r2SCAN predicts that Zr3HfTi2Pd6 (space group Cmmm) has a bulk modulus B_0 of 150 GPa. PBEsol gives La3Pt2Si4 (space group C2/m) a bulk modulus B_0 of 104 GPa. PBEsol predicts that Pt5Al (space group P4/mmm) has a bulk modulus B_0 of 258 GPa. PBEsol gives InAlBi2 (space group I-42d) a bulk modulus B_0 of 39 GPa. HSE06 gives PdPtSi2 (space group Pmn21) a bulk modulus B_0 of 183 GPa. PBEsol gives Lu2Rh5B4 (space group Fmmm) a bulk modulus B_0 of 207 GPa. PET-OMat-S (machine-learned potential) predicts that GaAl4N5 (space group I4/m) has a bulk modulus B_0 of 264 GPa. PBEsol predicts that Rb4PtAs2 (space group R-3m) has a bulk modulus B_0 of 15 GPa. PET-OMat-S (machine-learned potential) predicts that Hf2Pd3Ag (space group P4mm) has a bulk modulus B_0 of 143 GPa. r2SCAN gives LaY5N6 (space group C2/m) a bulk modulus B_0 of 161 GPa. PBEsol predicts that K2VCl3F (space group Immm) (remark: not the ground state) has a bulk modulus B_0 of 33 GPa. PBEsol predicts that NaMg2AlS4 (space group I-42m) has a bulk modulus B_0 of 45 GPa. rVV10 predicts that TaS5 (space group P2_1/m) has a bulk modulus B_0 of 34 GPa. PET-OMat-S (machine-learned potential) gives Hf4Zn2In5 (space group P2/m) a bulk modulus B_0 of 91 GPa. PBEsol predicts that Cd7HgSe7Te (space group P3m1) has a bulk modulus B_0 of 50 GPa. PBEsol gives Au7Cd2Ga2 (space group C2/m) a bulk modulus B_0 of 106 GPa.